Simulation summary

| formula | space group | case | functional | average DOS within approximately ±0.2 eV of the Fermi level [states/eV per atom] |
|---|---|---|---|---|
| Cu<sub>4</sub>Ni | C2/m | constrained to the Cu<sub>4</sub>Al lattice | LDA | 0.430 |